Calculated properties

Task: estimate the GGA-PBEsol result for a strontium orthogermanate(0 1 0) slab (Fddd, No. 70) (10.4 Å film).
Answer: ionization potential 5.24 eV

Task: estimate the r²SCAN result for BaLaAu2Sn2 (P-3m1, No. 164).
Answer: density of states within about 0.2 eV of the Fermi level 0.574 states/eV per atom

Task: estimate the HSE result for a Pd4Sn(1 0 0) slab (Fdd2, No. 43) (7.2 Å film) (remark: doubtful: the cells may differ in a second way, such as a distortion that only some of them made, so their differences needn't come from the stated change).
Answer: work function 4.83 eV

Task: estimate the HSE result for Ti3O4 (I4/mmm, No. 139) (remark: doubtful: the cells may differ in a second way, such as a distortion that only some of them made, so their differences needn't come from the stated change).
Answer: density of states within about 0.4 eV of the Fermi level 0.235 states/eV per atom

Task: estimate the r²SCAN result for a BaMgAuGa2(0 1 0) slab (Imm2, No. 44) (11.4 Å film).
Answer: theoretical band gap 0.00 eV

Q: What does BEEF-vdW give for K2IrO4 (C2/m, No. 12)?
A: The net moment is 0.14 μB per atom.

Q: What does r²SCAN+D3(BJ) give for TiGeTe4 (Cmc21, No. 36)?
A: The hole mass (harmonic mean over directions) is 0.492 m_e.

Q: What does HSE12s give for LaScCu4 (Cmmm, No. 65)?
A: The density of states within about 0.4 eV of the Fermi level is 0.574 states/eV per atom.

Task: estimate the r²SCAN result for wurtz-stannite Ag2HgGeS4 (Pmn21).
Answer: volume 23.1 Å³ per atom

Task: estimate the WC result for an iron-for-tungsten substitution in WAl5 (P6322, No. 182) (1 in 6).
Answer: density of states within about 0.4 eV of the Fermi level 0.245 states/eV per atom

Task: estimate the r²SCAN+SOC result for a neutral La vacancy (site 1 of 5) in MgLa12In3 (P4/mmm) (32-atom cell, from the pure elements) (remark: doubtful: it includes the strain energy of another functional's geometry).
Answer: defect formation energy 0.84 eV

Q: What does GGA-PBEsol give for TiTa2W4 (C2/m, No. 12) (remark: without LO-TO splitting)?
A: The top optical phonon is 267 cm⁻¹.

Task: estimate the GGA-PBEsol result for neutral antisite francium on the rubidium sublattice in Fr2RbBiF6 (Fm-3m, No. 225) (40-atom cell) (remark: doubtful: the cell isn't fully relaxed).
Answer: theoretical widest gap near the Fermi level 4.266 eV and theoretical gap between filled and empty levels 4.266 eV

Q: What does rMS-RPBEl give for an aluminum-for-tin substitution in TiSnS4 (P2221, No. 17) (1 in 4) (remark: doubtful: it relaxed to a cell whose proportions differ from the given one's by over 8%)?
A: The net spin moment of the cell is 0.999 μB and the largest spin moment on one atom is 0.302 μB.

Q: What does DFT-LDA give for a silver aluminum selenide(11-20) slab (R-3m, No. 166) (7.4 Å film) (remark: doubtful: it includes the strain energy of another functional's geometry)?
A: The surface energy is 0.43 J/m².

Task: estimate the HSEsol result for a RhAu4(1 0 0) slab (I4/m, No. 87) (9.5 Å film).
Answer: work function 5.36 eV

Q: What does GGA-PBEsol give for a neutral Sr vacancy in Sr2OsO6 (P-3) (27-atom cell, from the pure elements)?
A: The defect formation energy is 7.32 eV.

Q: What does BLYP give for a Fe4Co4PtNi(0 1 0) slab (Amm2, No. 38) (5.4 Å film)?
A: The work function is 4.03 eV.

Q: What does GGA-PBEsol give for a RuPt(11-20) slab (P-6m2, No. 187) (6.9 Å film)?
A: The theoretical band gap is 0.00 eV.

Task: estimate the HSE03 result for an InGa3N2As2(0 1 0) slab (Cm, No. 8) (5.4 Å film).
Answer: electron affinity 4.38 eV

Q: What does HSE give for N substituting for O (site 6 of 6) in MnI2O6 (P21) (8.33% N) (remark: not the ground state; doubtful)?
A: The theoretical widest gap near the Fermi level is 1.745 eV.

Q: What does GGA-PBEsol give for a neutral oxygen-site vacancy (5-fold site) in La2NiZnO6 (C2/m, No. 12) (40-atom cell, from the pure elements) (remark: doubtful)?
A: The defect formation energy is 2.53 eV.

Task: estimate the HSE result for an Y3Pd2(1 0 0) slab (P4/mbm, No. 127) (15.4 Å film).
Answer: density of states within about 0.2 eV of the Fermi level 0.786 states/eV per atom

Q: What does GGA-PBEsol give for a neutral Mo-on-Al antisite (next to 7 Mo and 5 Nb) in Nb5Mo7Pt2Al2 (Pm) (32-atom cell, from the pure elements)?
A: The defect formation energy is 0.89 eV.

Q: What does mBEEF give for the (100) surface of CaFeO3 (Pnma) (10.5 Å film)?
A: The density of states within about 0.2 eV of the Fermi level is 0.100 states/eV per atom, the spin polarisation near the Fermi level is 87.88 % and the largest spin moment on one atom is 3.409 μB.

Q: What does PBEsol+D3(BJ) give for Ba4CuAu2 (C2/m)?
A: The density of states within about 0.4 eV of the Fermi level is 0.782 states/eV per atom.

Task: estimate the PET-OMat-S (machine-learned potential) result for a chlorine-for-selenium substitution (4-fold site) in Sr2SnSe4 (Ama2, No. 40) (1 in 16).
Answer: substitution energy -0.90 eV

Task: estimate the AM05 result for a SrAl2TiO6(0 0 1) slab (C2/c, No. 15) (8.3 Å film) (remark: doubtful: it includes the strain energy of another functional's geometry).
Answer: surface energy 1.12 J/m²

Q: What does HSE give for a neutral Se vacancy (site 4 of 4) in W2MoVSe8 (Pmm2) (24-atom cell, from the pure elements) (remark: doubtful: it includes the strain energy of another functional's geometry)?
A: The defect formation energy is 1.87 eV.

Q: What does MS1 give for a Mg3Ir2RhGa3(10-10) slab (P-62m, No. 189) (6.3 Å film)?
A: The work function is 4.27 eV.

Task: estimate the mBEEF result for neutral antisite antimony on the arsenic sublattice (site 2 of 2) in In6P2As3Sb (P-4m2, No. 115) (24-atom cell, from the pure elements) (remark: doubtful: it includes the strain energy of another functional's geometry).
Answer: defect formation energy 0.52 eV

Task: estimate the HSE result for a selenium-for-antimony substitution in Al6PAs4Sb (Pm, No. 6) (1 in 4).
Answer: theoretical widest gap near the Fermi level 1.800 eV and theoretical gap between filled and empty levels 0.000 eV